Calculated properties

Task: estimate the DFT (PBEsol) result for the band of the bend of CH bonded to two C and three Mo (mixed with the C-C stretch of C bonded to three C and Mo; the 4th highest in wavenumber of 4 such; one mode per cell) at the reacting site after the step Pt(MeCp)Me3 → Pt(MeCp)Me2* + Me* on Mo(110) (clean) (supercell cross-section 1.1 nm²) (remark: such values missed their lab check in r2SCAN+rVV10; other bonds also changed, which the equation doesn't show; the product may have lower forms).
Answer: harmonic wavenumber 898 cm^-1